DFT results

fcc Au by LAK -> K_0 100 GPa; vs measured: bulk modulus = 167 GPa (fcc, 298 K)